Computed values

CHC/CoAl(110), Al/Co-terminated surface, simulation cell of 0.91 nm² in the surface plane; r2SCAN+rVV10//rev-vdW-DF2 (remark: not checked against measurements; the slab's lower magnetic state isn't used); adsorbate formation energy averaged over the layer, 1.1 nm⁻², with chemical potentials set by CH4(g) and H2(g): 2.58 eV; adsorbate formation energy averaged over the layer, 4.4 nm⁻², with chemical potentials set by CH4(g) and H2(g): 2.37 eV; adsorbate formation energy averaged over the layer, 5.5 nm⁻², with chemical potentials set by CH4(g) and H2(g): 2.63 eV; adsorbate formation energy averaged over the layer, 6.6 nm⁻², with chemical potentials set by CH4(g) and H2(g): 2.83 eV; adsorbate formation energy averaged over the layer, 7.7 nm⁻², with chemical potentials set by CH4(g) and H2(g): 3.13 eV; adsorbate formation energy averaged over the layer, 8.8 nm⁻², with chemical potentials set by CH4(g) and H2(g): 3.42 eV
CaTiO3 with the perovskite structure, (111) layer, -2% equibiaxial strain, P21/c monodomain, pc axes a ≤ b ≤ c, constant-strain conditions at 0 K; r2SCAN+rVV10 with PBEsol's Born charges and ε∞ (remark: this method missed its lab check; r2SCAN+rVV10 overestimates undoped CaTiO3's permittivity); orientationally averaged static dielectric constant: 167; static dielectric constant εs normal to the film plane: 205; εa(0): 108; static permittivity εb: 196; static relative permittivity along the c axis: 196
non-crystalline Al2O3 with 7.2 surface OH groups per square nanometer, reaction O-H* + Ru(EtCp)2 → O-Ru(EtCp)* + EtCpH (Ru(EtCp)2 = bis(ethylcyclopentadienyl)ruthenium) at a full inhibitor layer of acetylacetone (enol) (bound by Hacac + OH* → C5H7O2* + H2O; 3.6 per nm²), less one molecule per cell,, 1.11 nm² surface unit cell, gas-phase pressure of 10 Pa; transition-state theory on optB88-vdW//r2SCAN+rVV10 (remark: not checked against measurements; an unconfirmed saddle; one patch of a glass that a learned potential made; the slab has a lower form; with estimated vibrations); Arrhenius activation energy of the surface reaction starting from the adsorbed state at 250 °C: 2.68 eV; log10 of the rate constant from the adsorbed state in s⁻¹ at 250 °C: -13.9; decadic logarithm of the reverse reaction rate constant, k in s⁻¹, at 250 °C: 10.4; log10 of the probability of reaction per gas-surface collision at 250 °C: -24.2
non-crystalline HfO2 with 6.7 surface OH groups per square nanometer, reaction O-H* + Hf(NMe2)4 → O-Hf(NMe2)3* + HNMe2 (Hf(NMe2)4 = tetrakis(dimethylamido)hafnium) at a full inhibitor layer of 1,2,4-triazole (bound by triazole + OH* → C2H2N3* + H2O; 4.2 per nm²), less one molecule per cell,, lateral cell area: 1.19 nm²; r2SCAN+rVV10 (remark: not checked against measurements; one patch of a glass that a learned potential made); energy of the adsorbed products relative to the separated reactants: -1.66 eV; reaction energy including product desorption, relative to the separated reactants: -1.41 eV